Computed values

Ge, Al_{Ge}-C_{Ge} pair, -1 charge state, lattice parameters fixed at experimental values / DFT (r2SCAN) (remark: such values missed their lab check; one k-point can split like atoms by about 0.3 eV) / initial-state Ge 2p core-level binding-energy shift relative to the perfect crystal, averaged over 3 atoms 2.6 Å from the defect center: 0.21 eV / initial-state Ge 2p core-level binding-energy shift relative to the perfect crystal, averaged over 3 atoms 3.1 Å from the defect center: -0.63 eV / initial-state Ge 2p core-level binding-energy shift relative to the perfect crystal, averaged over 5 atoms 4.0 Å from the defect center: -0.14 eV / initial-state Ge 2p core-level binding-energy shift relative to the perfect crystal, averaged over 5 atoms 4.3 Å from the defect center: -0.31 eV / initial-state Ge 2p core-level binding-energy shift relative to the perfect crystal, averaged over 3 atoms 4.7 Å from the defect center: -0.13 eV